First-principles data

[hybrid DFT (HSE06)] beta-erbium dihydride (Fm-3m, cubic): magnetic moment = 0.9 μB/atom
[DFT-PBEsol] LiCrO2 (lithium chromium oxide) (P2/c, monoclinic): average distance from the Cr site to its 4 nearest neighbors = 1.961 Å
[DFT-PBEsol] Cu2HfP2 (P-3m1, trigonal), at 2 GPa: average volume per atom = 15 A^3/atom
[DFT (r2SCAN)] W3VSi4 (Pmmm, orthorhombic): enthalpy of formation = 0.1 eV/atom